Crystal  Symmetry  Case  Theory  Remark  Result
FeSi-type ruthenium monosilicide  -  uniaxially strained by +0.5% along [110]  HSE  -  volume 12.9 Å³ per atom
CaNb2Pt2 intermetallic  I4/mmm  -  r2SCAN+SOC  -  volume 20.7 Å³ per atom
yttrium disulfide  C2/m  -  PET-OMat-S (machine-learned potential)  -  volume 23.1 Å³ per atom
TiNbPtAl5 intermetallic  Pmm2  -  HISS  -  volume 15.5 Å³ per atom
Mg8Cu2AlZn intermetallic  P422  uniaxially strained by -1% along [001]  DFT-LDA  -  density of states within about 0.4 eV of the Fermi level 0.368 states/eV per atom
ordered AgGaS1.5Te0.5  C2  -  EV93  -  mean electronic relative permittivity 6.928; long-wavelength refractive index (mean over directions) 2.632
SrCa2PbSe4 (strontium calcium lead selenide)  P2/m  -  r²SCAN  -  volume 28.2 Å³ per atom
Cd3HgZn2Te6 (cadmium mercury zinc telluride)  P3m1  -  GGA-PBEsol  doubtful: the gap is so narrow that the bands may be inverted  hole mass (harmonic mean over directions) 0.089 m_e
Ge2S3  R-3  uniaxially strained by -2% along [0001]  r2SCAN+rVV10  -  lattice constant a 6.105 Å; lattice constant c 19.45 Å; density 3.831 g/cm³; mean distance to the nearest neighbour 2.404 Å; shortest distance from S to its first shell of neighbours 2.393 Å; longest distance from S to its first shell of neighbours 2.446 Å
Na2HgCl2Br2  C2  -  GGA-PBEsol  doubtful  hole mass (harmonic mean over directions) 1.004 m_e
Ti5Al2 intermetallic  C2/m  under an applied pressure of 12 GPa  PET-OMAD-S (machine-learned potential)  -  volume 14.7 Å³ per atom
ordered Ba0.2Sr0.8O  C2/m  -  PET-OMAD-S (machine-learned potential)  without LO-TO splitting  highest zone-center phonon frequency 403 cm⁻¹
VGeP  P4/nmm  -  HSE  without LO-TO splitting  highest zone-center phonon frequency 435 cm⁻¹
MnFeNi4Cu2N2  I4/mmm  -  HSE  not the ground state; doubtful  volume 11.2 Å³ per atom
Y2Si3N6  C2/m  -  PET-OMat-S (machine-learned potential)  -  formation energy -1.11 eV per atom
thallium aluminum molybdate  P-3m1  -  vdW-DF2  -  formation energy -2.50 eV per atom
TiGe  P21/m  -  DFT-LDA  -  volume 15.1 Å³ per atom
TiZn2 intermetallic  P-62m  using the ScZn2 cell parameters  PBEsol+DMFT  -  largest lasting moment of a d shell in the paramagnet 0.475 μB; largest instantaneous moment of a d shell 1.845 μB; mass enhancement of the quasiparticles 1.403
BaZnGe3 (barium zinc germanide)  I4mm  -  HSE  -  theoretical band gap 0.00 eV
LiScPb2O6 (lithium scandium lead oxide)  R3  uniaxially strained by -0.8% along [11-20]  r²SCAN  -  static dielectric constant 17.6
BeMg3Te2S2  Cm  -  WC  -  theoretical band gap 1.57 eV
MoCu intermetallic  Amm2  -  r2SCAN-L  doubtful: it includes the strain energy of another functional's geometry  formation energy 0.29 eV per atom
ordered PbS0.75Se0.25Te  P3m1  -  r2SCAN+rVV10  -  volume 30.0 Å³ per atom
MgAgZn intermetallic  I4mm  -  r²SCAN  -  resistivity times mean free path, ρλ (in the basal plane) 9.284 10⁻¹⁶ Ω m²
Sr2CuO2Cl  R-3m  -  HSE  -  theoretical band gap 4.04 eV
ZnSnBi2 intermetallic  I-42d  uniaxially strained by -1.5% along [001]  r2SCAN+SOC  -  density of states within about 0.2 eV of the Fermi level 0.114 states/eV per atom; energy relative to the unstrained cell 0.790 meV/atom; uniaxial stress, positive in tension -0.471 GPa
PbN3Cl  P21/m  -  GGA-PBEsol  -  elastic Debye temperature 249.0 K
FrNiH (francium nickel hydride)  Cmcm  -  r2SCAN+rVV10  -  formation energy 0.10 eV per atom
zincblende beryllium sulphide  F-43m  under an applied pressure of 1.5 GPa  r²SCAN  without LO-TO splitting  highest zone-center phonon frequency 576 cm⁻¹
K2HfCl2I4  C2/m  uniaxially strained by -2.4% along [001]  r²SCAN  -  volume 37.3 Å³ per atom
ordered BaSrTiTe3.5Se0.5  P1  -  GGA-PBEsol  -  mean electron effective mass 1.05 electron masses
MgRhZn intermetallic  Pm  -  WC  -  density of states within about 0.2 eV of the Fermi level 0.331 states/eV per atom